Formula  Space group  Theory  Result
CrPO4  Pnma  r2SCAN+U  m_e* (DOS) 18 mₑ; effective DOS N_c (T = 300 K) 1.9e+21 per cm³; spacing of the two lowest conduction bands in the spin channel of the CBM 0.00 eV; effective mass (holes) 6.8 mₑ; hole density-of-states effective mass 9.5 mₑ; 300 K effective density of valence-band states N_V 7.3e+20 per cm³
GaZn₂Mg₈  C2/m  r²SCAN  zinc electric field gradient (V_zz) 1.92 ×10²¹ V/m²; EFG asymmetry (Zn) 0.49; Zn quadrupolar coupling constant C_Q (absolute value) 5.67 MHz; highest NQR transition frequency for Zn 1.63 MHz; gallium electric field gradient (V_zz) -2.79 ×10²¹ V/m²; EFG asymmetry (Ga) 0.86
AuPtPdMg  Pmmm  r²SCAN  shear elastic modulus 56.0 GPa; modulus of elasticity in tension 150 GPa; Poisson ratio 0.34; density 13.8 g/cm^3; bulk modulus B 158 GPa; universal anisotropy factor A_U 1.2
HfAuN  I4/mmm  r²SCAN  density of states at the Fermi level 0.21 per eV per atom